We ran HSEsol on HgBe4Te5 in P21 and found that its magnetic moment per atom is 0.00 μ_B/atom. When orthorhombic GaYH in Cmcm, No. 63 is calculated with DFT (r2SCAN), the magnetic moment per atom is 0.00 μ_B/atom. We ran r²SCANh on LiVS2 in P-3m1 (remark: the magnetic order is undecided) and found that its magnetic moment per atom is 0.00 μ_B/atom. When Al2Sn3F12 in P-3m1 is calculated with DFT (r2SCAN), the magnetic moment per atom is 0.00 μ_B/atom. We ran DFT (r2SCAN) on Li2Rh in I4/mcm and found that its magnetic moment per atom is 0.00 μ_B/atom. We ran DFT (r2SCAN) on monoclinic GaNiO2 in P21/m, No. 11 and found that its magnetic moment per atom is 0.00 μ_B/atom. When tetragonal Cu6RbAs2 in I4/mmm, No. 139 is calculated with DFT (r2SCAN), the magnetic moment per atom is 0.00 μ_B/atom. When rhombohedral VSiB2O6 in R-3, No. 148 is calculated with r²SCAN+U, the magnetic moment per atom is 0.00 μ_B/atom. When TlY2Cu3O6 in C2/m is calculated with r²SCAN+U, the magnetic moment per atom is 0.00 μ_B/atom. When ZrTa4N6 in P6322 is calculated with DFT (r2SCAN), the magnetic moment per atom is 0.00 μ_B/atom. When cubic Pb2Rb2O3 in I213, No. 199 is calculated with hybrid DFT (HSE06), the magnetic moment per atom is 0.00 μ_B/atom. When trigonal TaBO6Te in P31c, No. 159 is calculated with r²SCAN+rVV10, the magnetic moment per atom is 0.00 μ_B/atom.